According to HSE, Cu3NiMg2 (#166) has a N(E) within ~0.2 eV of EF of 0.238 states/eV per atom, a G_Hill of 45.21 GPa, a Hill Young's modulus EH of 117.3 GPa, a C11 of 159.9 GPa, a C12 of 66.17 GPa and a C13 of 61.47 GPa.
At the WC level, PtRh2Ir (#119) shows a N(E) within ~0.2 eV of EF of 1.317 states/eV per atom and a ⟨vF⟩ of 4.158 10⁵ m/s.
At the DFT-LDA level, CuZn2As (#225) shows a N(E) within ~0.2 eV of EF of 0.217 states/eV per atom and a ⟨vF⟩ of 8.338 10⁵ m/s.
At the GGA-PBEsol level, Ag3ScLa2 (#123) (on the lattice of Ca2ScAg3) shows a N(E) within ~0.2 eV of EF of 1.030 states/eV per atom, a ħω_p (directional average) of 4.726 eV, a bare in-plane plasma frequency ωp,ab of 5.243 eV, a Drude ħω_p (c-axis component) of 3.469 eV, a direction-averaged ρλ of 10.26 10⁻¹⁶ Ω m² and a bulk resistivity × MFP, basal plane of 8.729 10⁻¹⁶ Ω m².
At the DFT-LDA level, CuAg2AsTe4 (#82) shows a N(E) within ~0.2 eV of EF of 0.359 states/eV per atom.
At the MS2 level, B2 AlPd (#221) shows a N(E) within ~0.2 eV of EF of 0.311 states/eV per atom and a ⟨vF⟩ of 10.03 10⁵ m/s.
At the GGA-PBEsol level, CuAuSrSi2 (#119) shows a N(E) within ~0.2 eV of EF of 0.311 states/eV per atom, a G_Hill of 53.74 GPa, a Hill Young's modulus EH of 136.3 GPa, a C11 of 170.4 GPa, a C12 of 37.39 GPa and a C13 of 73.56 GPa.
At the GGA-PBEsol level, V4CN3 (P2/m) (on the lattice of Nb4CN3) shows a N(E) within ~0.2 eV of EF of 0.742 states/eV per atom.